Calculations on the reaction cyclo[C(CH2)CHCHCHCH]* → cyclo[C(CH)CHCHCHCH]* + H* on Si-terminated PtSi(011) (axes b < a < c) with harmonic transition-state theory on optB88-vdW//rev-vdW-DF2 (remark: the same calculation in rev-vdW-DF2 missed its lab check on barriers) yield a log10 of the rate constant of the forward reaction in s⁻¹ at 200 °C of -6.1, a log10 of the rate constant of the forward reaction in s⁻¹ at 300 °C of -2.7, a log10 of the rate constant of the forward reaction in s⁻¹ at 400 °C of -0.2, a log₁₀(k_−1/s⁻¹), reverse step, per site with θ = 1 for each reacting adsorbate, T = 300 °C of 1.0 and a log10 of the fraction of gas-phase collisions with the surface that lead to reaction at 300 °C of 0.0.
Calculations on the elementary step C2H5* → C2H4* + H* on the Si-terminated (011) surface of MnP-type RhSi (axes b < a < c) with harmonic transition-state theory on optB88-vdW//rev-vdW-DF2 (remark: the same calculation in rev-vdW-DF2 missed its lab check on barriers) yield a log10 of the rate constant of the forward reaction in s⁻¹ at 200 °C of -1.1, a log10 of the rate constant of the forward reaction in s⁻¹ at 300 °C of 1.2, a log10 of the rate constant of the forward reaction in s⁻¹ at 400 °C of 2.9 and a log₁₀(k_−1/s⁻¹), reverse step, per site with θ = 1 for each reacting adsorbate, T = 300 °C of 6.1.
With harmonic transition-state theory on RPBE//rev-vdW-DF2, we obtain for the reaction WI2* → WI* + I* on Si-terminated tetragonal WSi2(112) a log10 of the rate constant of the forward reaction in s⁻¹ at 200 °C of 9.9, a log10 of the rate constant of the forward reaction in s⁻¹ at 300 °C of 10.4, a log10 of the rate constant of the forward reaction in s⁻¹ at 400 °C of 10.7 and a log₁₀(k_−1/s⁻¹), reverse step, per site with θ = 1 for each reacting adsorbate, T = 300 °C of 8.0.
Calculations on SiCl2F2* → SiClF2* + Cl* on Ru/Si-terminated RuSi(110) with the CsCl structure with harmonic transition-state theory on rev-vdW-DF2 (remark: this method missed its lab check on barriers) yield a log10 of the rate constant of the forward reaction in s⁻¹ at 200 °C of 5.2, a log10 of the rate constant of the forward reaction in s⁻¹ at 300 °C of 6.3, a log10 of the rate constant of the forward reaction in s⁻¹ at 400 °C of 7.1, a log₁₀(k_−1/s⁻¹), reverse step, per site with θ = 1 for each reacting adsorbate, T = 300 °C of -2.0 and a log10 of the fraction of gas-phase collisions with the surface that lead to reaction at 300 °C of -7.2.